DFT results

When L12 Ni3Mn in Pm-3m (-1% isotropic strain within the (111) plane) is calculated with PBE, the net spin moment is 1.13 μ_B/atom. Measurements on unstrained Ni3Mn (Cu3Au(L1_2) type, ordered, Pm-3m) find a saturation moment per atom of 1.1 μB (extrapolated to 0 K, highest reported value). When GaSb in R-3m is calculated with PBE, the mean atomic volume is 30.7 Å³ per atom. When TaSi4C5 in P3m1 (+1.5% (0001) biaxial strain, out-of-plane dimension fixed) is calculated with PBEsol, the calculated band-gap energy is 0.00 eV. We ran rSCAN on rhombohedral CsGeCl3 in R3m (+1.5% uniaxial strain along [1-100], other dimensions held) and found that its total energy per atom referenced to zero strain is 0.110 meV per atom and its uniaxial normal stress (compression negative) is 0.293 GPa. We ran PET-OMat-S (machine-learned potential) on CdSn2Se2Te in C2 and found that its mean atomic volume is 28.3 Å³ per atom. We ran PBEsol0 on wurtzite CdSe (-1% uniaxial deformation along [0001]) and found that its calculated band-gap energy is 1.96 eV. In experiments on unstrained CdSe (wurtzite, P63mc), the band gap is 1.75 eV (298 K). When Li2CdMn3O8 in R-3m (-1.5% isotropic strain within the (11-20) plane) is calculated with PBE, the largest local spin magnetic moment μ_spin is 2.459 μ_B, the total energy per atom referenced to zero strain is 2.923 meV per atom and the average in-plane stress (σxx + σyy)/2 (tensile > 0) is -2.750 GPa. We ran GFN1-xTB (tight binding) on Ga4N3P in Pmm2 (remark: doubtful: it relaxed to a cell whose proportions differ from the given one's by over 8%) and found that its mean atomic volume is 16.5 Å³ per atom.